At the MACE-MPA-0 (machine-learned potential) level, Cd₂GeSe₄ (I4̄2m, tetragonal) shows an elastic stiffness constant C44 of 17.80 GPa, a ν_VRH of 0.299, a speed of sound (longitudinal, polycrystalline) of 2.890 km/s, an aggregate shear-wave velocity V_S of 1.548 km/s and a Debye temperature from elastic constants of 165.7 K.
At the N12 level, Sr8Te3SeH8 (C2/m) shows a calculated minimum vertical band gap of 1.555 eV.